Simulation summary

HfZnY2O6 in C2/m was studied in SevenNet-l3i5+D3(BJ) (machine-learned potential), where its VRH shear modulus G equals 25.30 GPa, its Young's modulus (Voigt–Reuss–Hill average) equals 71.41 GPa, its Poisson's ratio (Voigt–Reuss–Hill average) equals 0.411, its aggregate compressional wave velocity VP equals 4.968 km s⁻¹, its transverse sound velocity vt of the polycrystalline aggregate equals 1.931 km s⁻¹ and its Debye temperature derived from elastic moduli equals 279.6 K.
Within r2SCAN+D3(BJ), BiSb5Te9 in P3m1 (on the lattice of InSb5Te9) is found to have a VRH shear modulus G of 22.57 GPa, a Young's modulus (Voigt–Reuss–Hill average) of 55.92 GPa, an elastic stiffness constant C11 of 81.15 GPa, an elastic stiffness constant C12 of 20.75 GPa and an elastic stiffness constant C13 of 22.87 GPa.
BeZn2Se2Te in P3m1 was studied in MACE-MPA-0 (machine-learned potential), where its VRH shear modulus G equals 29.83 GPa, its Young's modulus (Voigt–Reuss–Hill average) equals 76.75 GPa, its elastic stiffness constant C11 equals 108.3 GPa, its elastic stiffness constant C12 equals 40.03 GPa, its elastic stiffness constant C13 equals 31.10 GPa and its elastic stiffness constant C33 equals 117.8 GPa.
InPt2Y2 in Immm was studied in PET-OMat-S (machine-learned potential), where its VRH shear modulus G equals 32.59 GPa, its Young's modulus (Voigt–Reuss–Hill average) equals 88.40 GPa, its Poisson's ratio (Voigt–Reuss–Hill average) equals 0.356, its aggregate compressional wave velocity VP equals 3.790 km s⁻¹, its transverse sound velocity vt of the polycrystalline aggregate equals 1.792 km s⁻¹ and its Debye temperature derived from elastic moduli equals 213.1 K.